With transition-state theory on rev-vdW-DF2//r2SCAN+rVV10, we obtain for Mo(CO)6 adsorbed on a full inhibitor layer of butanal (bound by butanal → C4H7O* + ½ H2; 5.9 per nm²) on clean (110) facet of Mo (1.54 nm² cell, gas at 10 Pa) (remark: not checked against measurements; with estimated vibrations) a common logarithm of the fraction of sites occupied by the intact molecule at equilibrium at 250 °C, disregarding reactions of -9.6.
With transition-state theory on ωB97M-V//r2SCAN+rVV10, we obtain for bis(ethylbenzene)molybdenum adsorbed on a full inhibitor layer of bis(dimethylamino)dimethylsilane (bound by SiMe2(NMe2)2 + H* → SiC4H12N* + C2H7N; 2.1 per nm²), less one molecule per cell, on amorphous SiO2 with 4.1×10¹⁴ OH/cm² (1.45 nm² cell, gas at 10 Pa) (remark: not checked against measurements; one patch of a glass that a learned potential made; the reference layer relaxed to a lower form; the slab has a lower form; with estimated vibrations) a common logarithm of the fraction of sites occupied by the intact molecule at equilibrium at 250 °C, disregarding reactions of -5.3.
Calculations on H2 adsorbed on a full inhibitor layer of pyrrole (bound by pyrrole + OH* → C4H4N* + H2O; 2.7 per nm²) on amorphous Al2O3 with 7.2×10¹⁴ OH/cm² (1.11 nm² cell, gas at 10 Pa) with transition-state theory on ωB97M-V//r2SCAN+rVV10 (remark: r2SCAN+rVV10 missed its lab check on layers' densities and losses; one patch of a glass that a learned potential made; the slab has a lower form) yield a common logarithm of the fraction of sites occupied by the intact molecule at equilibrium at 250 °C, disregarding reactions of -7.9.
Calculations on MoOF4 adsorbed on amorphous MoO3, OH coverage 4.1 nm⁻² (native MoOx model) (1.46 nm² cell, gas at 10 Pa) with transition-state theory on optB88-vdW//r2SCAN+rVV10 (remark: not checked against measurements; one patch of a glass that a learned potential made) yield a common logarithm of the fraction of sites occupied by the intact molecule at equilibrium at 250 °C, disregarding reactions of -4.0.